Calculated properties

Compound  Theory  Remark  log10(k<sub>∞</sub>/cm³ molecule⁻¹ s⁻¹) at 100 °C  log10(k<sub>∞</sub>/cm³ molecule⁻¹ s⁻¹) at 200 °C  log10(k<sub>∞</sub>/cm³ molecule⁻¹ s⁻¹) at 300 °C  log10(k<sub>∞</sub>/cm³ molecule⁻¹ s⁻¹) at 400 °C
reaction of Al(CH<sub>3</sub>)<sub>2</sub>(NH<sub>2</sub>) with NH<sub>3</sub> to form Al(CH<sub>3</sub>)(NH<sub>2</sub>)<sub>2</sub> and CH<sub>4</sub> in the gas phase  transition-state theory with Eckart tunneling on CCSD(T)//ωB97X-D3(BJ)  the same calculation in ωB97M-V missed its lab check on rates  -18.7  -17.5  -16.7  -16.0